Simulation summary

Task: estimate the LDA result for the (11-20) InAlBP3 surface (P3m1) (9.3 Å thin film).
Answer: ionization potential 5.21 eV

Q: What does r2SCAN give for the (11-20) MgSc2Au4In surface (R-3m) (4.7 Å thin film)?
A: The surface energy σ is 1.05 J m⁻².

Q: What does PBEsol give for the (100) CaPdGa2Ge surface (I4mm) (4.1 Å thin film) (remark: doubtful)?
A: The electronic DOS in a window of about ±0.2 eV centered on the Fermi energy is 0.610 states/eV per atom.

Q: What does HSE06 give for the (10-10) Zn3Se2Te surface (P6_3mc) (10.6 Å thin film)?
A: The ionization potential is 5.68 eV.

Q: What does r2SCAN give for Re at the Ti position in corundum-type Ti2O3 (1-in-16 replacement)?
A: The electronic DOS in a window of about ±0.4 eV centered on the Fermi energy is 0.457 states/eV per atom.

Task: estimate the r2SCAN result for Fe at the Ag position in AgAlO2 (P6_3/mmc) (1-in-8 replacement).
Answer: M_tot per cell 3 μ_B and largest on-site spin moment 2.922 μ_B

Task: estimate the HSE06 result for the (110) RhPtNiGa surface (F-43m) (6.3 Å thin film) (remark: doubtful: the cells may be in different spin or electronic states, so their differences needn't come from the stated change).
Answer: net magnetization 0.44 μB per atom

Task: estimate the r2SCAN result for Sn3Ge3Si4 (Cm).
Answer: unit-cell parameter a 13.69 angstrom, unit-cell parameter b 4.125 angstrom and c lattice constant 10.11 angstrom

Task: estimate the SOGGA result for the (10-10) Mg3Y3Rh2Zn surface (P-62m) (12.8 Å thin film).
Answer: E_vac − EF 3.07 eV

Q: What does SG4 give for As at the P position (site 1 of 2) in La5P4S (C2/m) (1-in-12 replacement) (remark: doubtful: it includes the strain energy of another functional's geometry)?
A: The substitution energy E_sub is 0.10 eV.

Q: What does HSE06 give for a neutral Pd-on-P antisite in BaPd4BiP2 (P4/mmm) (32-atom cell, from the pure elements) (remark: doubtful: it includes the strain energy of another functional's geometry)?
A: The ΔEf is 0.57 eV.

Q: What does r2SCAN give for the (010) NbVC surface (C2/m) (4.5 Å thin film)?
A: The E_vac − EF is 3.52 eV.